First-principles data

Ag1 Au1 Sr1 in #187, 197Au Mössbauer spectrum; r2SCAN; ΔE_Q(Au) 2.45 mm/s; electric field gradient V_zz at Au 23.1 ×10²¹ V/m²; Au-site field-gradient asymmetry parameter 0.00
Ir1 O1 Sc3 in #63, 193Ir Mössbauer spectrum; r2SCAN; ΔE_Q(Ir) 3.24 mm/s; electric field gradient V_zz at Ir 19.9 ×10²¹ V/m²; Ir-site field-gradient asymmetry parameter 0.59
Hf1 Ir1 Ti1 in #74, 193Ir Mössbauer spectrum; r2SCAN; ΔE_Q(Ir) -3.03 mm/s; electric field gradient V_zz at Ir -19.5 ×10²¹ V/m²; Ir-site field-gradient asymmetry parameter 0.22
Al2 Au1 Sc3 in #123, 197Au Mössbauer spectrum; r2SCAN; ΔE_Q(Au) -0.61 mm/s; electric field gradient V_zz at Au -5.79 ×10²¹ V/m²; Au-site field-gradient asymmetry parameter 0.00
Au1 Ba2 Si2 in #12, 197Au Mössbauer spectrum; r2SCAN; ΔE_Q(Au) 5.08 mm/s; electric field gradient V_zz at Au 47.8 ×10²¹ V/m²; Au-site field-gradient asymmetry parameter 0.12
Sc3Au2Al in P4/mmm, 197Au Mössbauer spectrum; r2SCAN; ΔE_Q(Au) -0.49 mm/s; electric field gradient V_zz at Au -4.61 ×10²¹ V/m²; Au-site field-gradient asymmetry parameter 0.00
Co5 Ir1 in #12, 193Ir Mössbauer spectrum; r2SCAN; ΔE_Q(Ir) -0.52 mm/s; electric field gradient V_zz at Ir -3.36 ×10²¹ V/m²; Ir-site field-gradient asymmetry parameter 0.24
Au1 Mn5 Pd6 in #71, 197Au Mössbauer spectrum; r2SCAN; ΔE_Q(Au) -0.88 mm/s; electric field gradient V_zz at Au -8.28 ×10²¹ V/m²; Au-site field-gradient asymmetry parameter 0.16
Au1 Pd1 Te4 in #12, 197Au Mössbauer spectrum; r2SCAN+rVV10; ΔE_Q(Au) -1.43 mm/s; electric field gradient V_zz at Au -13.4 ×10²¹ V/m²; Au-site field-gradient asymmetry parameter 0.15
Ga2 Ir1 Pd2 in #65, 193Ir Mössbauer spectrum; r2SCAN; ΔE_Q(Ir) 0.73 mm/s; electric field gradient V_zz at Ir 4.55 ×10²¹ V/m²; Ir-site field-gradient asymmetry parameter 0.51
Au1 Ni2 Sc8 in #12, 197Au Mössbauer spectrum; r2SCAN; ΔE_Q(Au) -2.53 mm/s; electric field gradient V_zz at Au -22.6 ×10²¹ V/m²; Au-site field-gradient asymmetry parameter 0.59
Ag3 Au2 Sn1 in #70, 197Au Mössbauer spectrum; r2SCAN; ΔE_Q(Au) 0.43 mm/s; electric field gradient V_zz at Au 3.77 ×10²¹ V/m²; Au-site field-gradient asymmetry parameter 0.73